DFT results

| Formula | Space group | Case | Method | Remark | Result |
|---|---|---|---|---|---|
| Ge, doped with 10^20.2 cm⁻³ Al, grown at 720 °C | - | - | Our DFT code (r2SCAN) | an upper limit | log10 of the compensating charge density in cm⁻³ 12 |
| triclinic NbS$_{2}$I$_{2}$ | P$\bar{1}$ | - | an optimally tuned hybrid (PBE-based, with a spin-orbit correction) | - | excess of the minimum direct energy gap over E$_{g}$ as predicted by the optimally tuned hybrid 0.06 eV |
| Sillén X1 phase BaBiO$_{2}$Br | - | - | r2SCAN+rVV10 | - | volume 22.7 Å3/atom |
| monoclinic Pb$_{2}$LaO$_{3}$I | P2$_{1}$/m | - | HSE06+D3 | - | heat of formation -1.90 eV per atom |
| GeH3(CN) | - | - | VASP (PBE-TS) | - | molar specific volume 50.6 cm³/mol; density ρ 2.01 g/cm^3 |
| tetragonal SrPt$_{2}$Ge$_{2}$ | I4/mmm | (101) face | GGA-PBE | perhaps lowered by a distortion | surface energy 0.70 J m⁻² |
| orthorhombic Li$_{2}$CaO$_{2}$ | Pnma | - | r2SCAN meta-GGA | - | density ρ 2.88 g/cm^3; E$_{compound}$ − E$_{competing}$ phases 123 meV per atom; crystal binding energy relative to isolated atoms 4.54 eV per atom |
| SnS (dopant: Na, doping density: 10^18.6/cm³, growth: 300 °C at anion share 1) | - | - | VASP (PBEsol with hybrid band edges) | - | log10 of the hole concentration in cm⁻³ 18.64; acceptor level measured from the valence-band edge 0.00140 eV; log10 concentration at the solubility limit (at./cm³) 19.70; supersaturation expressed as a chemical potential difference -0.266 eV |
| Li2PbF6 | P-31m | - | r2SCAN+rVV10 | - | magnetic moment per atom 0.00 μB/atom |
| Al$_{4}$AsSb$_{3}$ (1.4 µm, 1e15 cm⁻³ doping) | - | - | VASP (PBE) | - | BV 41.7 V; base-10 logarithm of the tunnel current density at breakdown -14.7 A/cm²; drift velocity of electrons at breakdown 0.571 10⁷ cm/s; field at which the hole impact ionization coefficient reaches 10⁴ cm⁻¹ 0.365 MV/cm |
| tetragonal USiS | P4/nmm | - | r2SCAN meta-GGA | the magnetic order is undecided | magnetic moment per atom 0.00 μB/atom |
| tetragonal TlAlF$_{6}$ | P4$_{2}$/m | - | HSE06 hybrid DFT | - | theoretical energy band gap 4.33 eV |